Computed values

r2SCAN+U predicts that V2P2O7 [C2/m] has a heat of formation of -2.46 eV per atom.
r2SCAN+rVV10 gives Pt2GeS6 [P-31m] an elastic shear modulus of 30 GPa and a Young's modulus of 73 GPa.
r2SCAN, for the best-conducting or the mean polarisation predicts that LiGe [I41/amd] has a ħω_p of the lowest plasmon (most conductive polarisation or polarisation average) of 15.82 eV.
DFT (r2SCAN) gives IrZnGa [Fdd2] an elastic shear modulus of 71 GPa and a Young's modulus of 189 GPa.
DFT (r2SCAN) gives CaAl2O4 [R3m] a magnetization M of 0.00 μ_B/atom.
DFT (r2SCAN) predicts that Ti4C2N(2 0 1) [Cmmm] has an E_vac − E_F of 3.83 eV.
phonons alone in PBEsol, with the spins held in order, at 300 K gives TaMo8Fe [P4/m] a resistivity due to electron-phonon scattering at room temperature of 12.33 micro-ohm cm and a phonon-limited electron MFP at room temperature of 10.9 nm.
hybrid DFT (HSE06) gives CsGeCl3 [I-43m] (carriers: holes) a minimum effective mass of holes over all directions at the HSE06 level of 0.22 m_0, a largest principal hole effective mass (HSE06) of 0.22 m_0, an assured DOS mass m_d* for holes from HSE06 of 0.21 m_0, a valence-band N_v*K* at the HSE06 level of 0.9, an assured hole Fermi surface complexity factor (HSE06) of 0.9 and a minimum vertical separation between the two highest valence bands near the VBM (HSE06) of 2.05 eV.